Calculations on ordered Cs<sub>0.75</sub>Rb<sub>0.25</sub>Br<sub>0.5</sub>I<sub>0.5</sub> (space group R-3m) with PET-MAD-S 1.6 (machine-learned potential) yield a compression modulus of 10 GPa.
Calculations on ZnSiN<sub>2</sub> (space group R-3m) with HSE06@PBE yield a calculated bandgap of 3.62 eV.